## Ta(NtBu)(NEt2)3 adsorbed on bare Al(111), coverage 0.69 per nm², intact
r²SCAN+rVV10 results
remark: partly dissociated, with a bond stretched by over 18%
length of the shortest adsorbate-to-surface Ta-Al bond: 3.02 Å
length of the shortest adsorbate-to-surface N-Al bond: 1.97 Å
maximum change in Ta–N bond length upon adsorption: 0.398 Å
maximum change in C–N bond length upon adsorption: 0.033 Å
maximum change in C–H bond length upon adsorption: -0.010 Å